Simulation summary

Formula; Symmetry; System; Theory; Remark; Result
PtAl2; Fm-3m; Al vacancy (V_Al); PBEsol + dilute-defect thermodynamics; the same calculation in r2SCAN missed its lab check on diffusion in compounds; "E_f^eff (300 °C, stoichiometric) 2.18 eV; E_f^eff (300 °C, 0.2 at.% excess Al) 2.54 eV; E_f^eff (300 °C, 0.2 at.% excess Pt) 2.00 eV"
Os2Al3; I4/mmm; Os antisite on the Al site (Os_Al), Wyckoff multiplicity 2, site symmetry 4/mmm; RPBE + dilute-defect thermodynamics; "not checked against measurements; uses lower magnetic states in which it wasn't relaxed"; "E_f^eff (300 °C, stoichiometric) 1.28 eV; E_f^eff (300 °C, 0.2 at.% excess Al) 2.57 eV; E_f^eff (300 °C, 0.2 at.% excess Os) 0.00 eV"
Mo5Si3; I4/mcm; Mo antisite on the Si site (Mo_Si), site of multiplicity 4 and symmetry 422; PBEsol + dilute-defect thermodynamics; not checked against measurements; "E_f^eff (300 °C, stoichiometric) 2.25 eV; E_f^eff (300 °C, 0.2 at.% excess Mo) 0.92 eV; E_f^eff (300 °C, 0.2 at.% excess Si) 3.63 eV"
Al3Zr; Pm-3m; interstitial Al (Al_i), interstitial void site, not a split interstitial, lowest-energy configuration found; PBEsol + dilute-defect thermodynamics; not checked against measurements; "E_f^eff (300 °C, stoichiometric) 3.60 eV; E_f^eff (300 °C, 0.2 at.% excess Al) 3.34 eV; E_f^eff (300 °C, 0.2 at.% excess Zr) 3.81 eV"
Al2Y; Fd-3m; Y_Al antisite paired with an Al interstitial, most stable configuration found; RPBE + dilute-defect thermodynamics; not checked against measurements; "E_f^eff (300 °C, stoichiometric) 4.54 eV; E_f^eff (300 °C, 0.2 at.% excess Al) 5.61 eV; E_f^eff (300 °C, 0.2 at.% excess Y) 3.37 eV"
TaSi2; P6_222; Si antisite on the Ta site (Si_Ta); r²SCAN + dilute-defect thermodynamics; not checked against measurements; "E_f^eff (300 °C, stoichiometric) 3.40 eV; E_f^eff (300 °C, 0.2 at.% excess Si) 0.40 eV; E_f^eff (300 °C, 0.2 at.% excess Ta) 6.79 eV"
PdSi; Pnma; Si vacancy (V_Si); PBEsol + dilute-defect thermodynamics; the same calculation in r2SCAN missed its lab check on diffusion in compounds; "E_f^eff (300 °C, stoichiometric) 0.95 eV; E_f^eff (300 °C, 0.2 at.% excess Pd) 0.14 eV; E_f^eff (300 °C, 0.2 at.% excess Si) 1.77 eV"
HfAl; Cmcm; Al vacancy (V_Al); PBEsol + dilute-defect thermodynamics; the same calculation in r2SCAN missed its lab check on diffusion in compounds; "E_f^eff (300 °C, stoichiometric) 2.23 eV; E_f^eff (300 °C, 0.2 at.% excess Al) 2.81 eV; E_f^eff (300 °C, 0.2 at.% excess Hf) 1.64 eV"
RhSi; P2_13; Si antisite on the Rh site (Si_Rh); RPBE + dilute-defect thermodynamics; not checked against measurements; "E_f^eff (300 °C, stoichiometric) 3.36 eV; E_f^eff (300 °C, 0.2 at.% excess Rh) 5.37 eV; E_f^eff (300 °C, 0.2 at.% excess Si) 1.32 eV"
W5Si3; I4/mcm; W vacancy (V_W), site point group -42m, Wyckoff multiplicity 4; PBEsol + dilute-defect thermodynamics; the same calculation in r2SCAN missed its lab check on diffusion in compounds; "E_f^eff (300 °C, stoichiometric) 0.58 eV; E_f^eff (300 °C, 0.2 at.% excess Si) 0.02 eV; E_f^eff (300 °C, 0.2 at.% excess W) 0.80 eV"
Al2La; Fd-3m; La_Al antisite paired with an Al interstitial, most stable configuration found; RPBE + dilute-defect thermodynamics; not checked against measurements; "E_f^eff (300 °C, stoichiometric) 3.78 eV; E_f^eff (300 °C, 0.2 at.% excess Al) 4.82 eV; E_f^eff (300 °C, 0.2 at.% excess La) 2.61 eV"
YSi; Cmcm; interstitial Y, in an open site, not as a dumbbell, lowest such form found; PBEsol + dilute-defect thermodynamics; not checked against measurements; "E_f^eff (300 °C, stoichiometric) 6.17 eV; E_f^eff (300 °C, 0.2 at.% excess Si) 7.43 eV; E_f^eff (300 °C, 0.2 at.% excess Y) 3.88 eV"